Computed values

formula & system & functional & remark & core-level N 1s binding energy (from the vacuum level of the adsorbate-free surface, calibrated to one measured line) [eV] \\
\hline
clean amorphous Al2O3 & N atom (bonded to 2 C and Si, and to Al of the surface) of intact adsorbed SiMe3(NMe2), surface concentration Γ = 0.90 nm⁻² & PBEsol ΔSCF on r2SCAN+rVV10 geometries & its lab check passed, but had no case like this; one small patch, and a learned potential made the glass; at best metastable, as a reacted form is lower & 405.59 \\